Formula; Symmetry; Theory; N(E) within ~0.4 eV of E_F [states/eV per atom]; Energy relative to the composition-weighted average of Ta₆Nb and V₆Nb in their R3̄ forms [meV per atom]
triclinic NbTaV₅; P1̄; r²SCAN; 1.462; 25.44